First-principles data

Compound	Space group	System	Functional	Result
La₂MoSiO₈	P2₁/c, No. 14	T = 300 K	DFT-r2SCAN	κL along a 1.6 W/(m K); lattice contribution to the b-axis thermal conductivity 1.5 W/(m K); phonon thermal conductivity parallel to c 1.8 W/(m K)
LiB₆C	Amm2, No. 38	CB electrons	r²SCAN + SOC	absolute Seebeck coefficient S(T = 300 K) at doping level N = 1e+18 cm⁻³ -355 μV K⁻¹; absolute Seebeck coefficient S(T = 300 K) at doping level N = 1e+19 cm⁻³ -170 μV K⁻¹; absolute Seebeck coefficient S(T = 300 K) at doping level N = 1e+20 cm⁻³ -48 μV K⁻¹